At the r2SCAN-D4//ωB97X-D3(BJ) level, the reactant complex of the gas-phase protolysis Si(CH3)3(N(CH3)2) + CH3CH2OH → Si(CH3)3(OCH2CH3) + HN(CH3)2 (singlet state) (remark: not checked against measurements) shows a relative enthalpy ΔH at 298 K (isolated reactants taken as zero) of -30.7 kJ mol⁻¹.

At the DD-r2SCAN level, Cu on Si's site in 3C-SiC in F-43m (net spin 3 μB at charge 0 and 2 μB at charge -1) (remark: the spin is unsure; such values missed their lab check) shows a classical (Franck-Condon) emission energy for radiative electron capture at charge 0 of 0.81 eV, an E$_{abs}$ for electron photoemission to the conduction band from q = -1 (vertical) of 1.35 eV, a classical (Franck-Condon) emission energy for radiative hole capture at charge -1 of 1.25 eV and a vertical absorption energy for exciting a valence band electron to the defect at charge 0 of 1.79 eV.

At the binary-encounter-Bethe (BEB) theory on G0W0 levels//ωB97X-D3(BJ) level, gaseous Ni(OMe)2 (name: dimethoxonickel) (remark: not checked against measurements) shows an electron-impact TICS at 10 eV of 0.0118 Å², an electron-impact TICS at 12 eV of 0.550 Å², an electron-impact TICS at 15 eV of 1.66 Å², an electron-impact TICS at 20 eV of 4.23 Å², an electron-impact TICS at 30 eV of 8.09 Å² and an electron-impact TICS at 50 eV of 11.8 Å².

At the ωB97M-V//r2SCAN+rVV10 with a CCSD(T) cluster correction level, the etch step (*O)2Si(OH)2 + HCl(g) + H2O(g) → (*O)2SiCl(OH) + H2O(g) + H2O(g) (HCl replacing OH, with H2O as the proton's relay) on hydroxylated α-quartz SiO$_{2}$(0001) with 9.7 geminal silanols per nm² (periodic surface cell, 1.44 nm² in area) (remark: r2SCAN+rVV10 missed its lab check on barriers; a higher saddle may lie on the way; the saddle covers only a later part of the step) shows a ΔE‡ relative to the adsorbed state of 1.03 eV, an energy of the transition state relative to the isolated reactants of 0.44 eV and an overall barrier including desorption (largest rise from any state to a later one) of 1.11 eV.

At the HSE06 level, an osmium atom occupying a zirconium lattice site ($\mathrm{Os_{Zr}}$) in monoclinic zirconia (charge -1, spin 1/2, about C1 symmetry, nucleus: O with 3 Zr at 2.14 to 2.29 Å and 1 Os at 2.21 Å, 2.21 Å from the atom with the most spin) shows an isotropic hyperfine parameter a for ¹⁷O of -3.76 MHz, a ¹⁷O anisotropic hfi parameter (A∥ − a)/2 of -2.26 MHz, a nuclear quadrupole coupling constant of ¹⁷O of -2.50 MHz, a quadrupolar asymmetry parameter η$_{Q}$ of 0.36, a site spin magnetisation (Voronoi-cell integration) of 0.015 electrons and a l = 1 component of the spin population in the atom's PAW sphere of 0.003 electrons.

At the r2SCAN+rVV10 level, an individual Sb atom on the (100) surface of Rh (remark: the program warned about an electronic state) shows an exchange-reaction energy with a surface atom of 1.367 eV.

According to HSE06 on r2SCAN geometries, an O atom (bonded to 2 Ga and 1 Zn at 1.83 to 1.93 Å) in a-GaZnO (Ga:Zn = 1:1) (defect-free, melt-quenched sample 3) (remark: such values missed their lab check; a learned potential made the glass) has a C_Q (e²qQ/h) of ¹⁷O of 6.30 MHz.

According to one-shot HSE06 on r2SCAN+rVV10 orbitals and geometries, a freestanding (100)-oriented Hf$_{0.5}$Zr$_{0.5}$O$_{2}$ thin film 6 cation layers thick, cut from the ferroelectric orthorhombic Pca2_1 phase (polar axis c, Hf and Zr in alternate planes, 1×2 cell, bare, doped with 1 Ce for Hf per 51 Å² cell, dopants in the second cation layer at the face with the lower vacuum level before doping) (remark: not checked against measurements; the k-mesh can miss a band edge) has an IE at the face with the higher vacuum level in the undoped film of 8.35 eV, an ionization potential, face with the lower vacuum level before doping of 8.11 eV, an electron affinity on the side that had the higher vacuum level in the undoped film of 3.89 eV, an electron affinity on the side that had the lower vacuum level in the undoped film of 3.64 eV and a computed energy band gap (counting any surface states) of 4.46 eV.

According to HSE06 ΔSCF on r2SCAN geometries, the magnesium-tin pair ($\mathrm{Mg_{In}}$–$\mathrm{Sn_{In}}$) in bixbyite indium oxide in Ia$\bar{3}$ (charge 0, on the In site with 6 O at 2.13 to 2.23 Å and the In site with 6 O at 2.18 Å, atom: O with 1 Sn at 2.07 Å, 2 In at 2.15 to 2.23 Å and 1 Mg at 2.30 Å, 2.1 Å from the defect) (remark: such values missed their lab check) has an O 1s core-level binding energy shift from the defect-free crystal of 0.02 eV.

At the ωB97X-D3(BJ) level, gaseous Co(Me-amd)I (Me-amd: N,N'-dimethylacetamidinate) shows a dipole moment of 6.53 D.

At the r²SCAN level, S replacing Co at the coincident-site interface formed by Si-terminated CoSi$_{2}$(111) and N-terminated WC-type TaN(0001) (substituting on the most open Co site, one solute atom per 0.86 nm², matched at 7:12 surface cells, rotated by 10.9°, TaN strained by -2.2% and -2.2%) (remark: not checked against measurements; an idealized interface, with no sites tried inside the TaN; a lower structure may exist; the clean interface may be only metastable) shows a ΔE$_{seg}$ from a substitutional site in bulk CoSi$_{2}$ (negative = attractive) of -0.42 eV.

At the HSE06 on r2SCAN geometries level, an O atom (bonded to 3 In and 1 Ga; 3.13 Å from the defect) at an O vacancy holding one H (charge +1; as H on metal; the missing O was bonded to 2 In and 1 Ga; nearest metals Ga at 1.7 Å, In at 2.2 Å, In at 2.3 Å, In at 3.6 Å and In at 3.7 Å) in amorphous In-Ga oxide (In:Ga = 1:1) (remark: such values missed their lab check; a learned potential made the glass) shows a C_Q (e²qQ/h) of ¹⁷O of 1.46 MHz.